DFT results

LAK run on NbTiSr2O6 (P4/mmm) finished: density of states within about 0.2 eV of the Fermi level = 0.214 states/eV per atom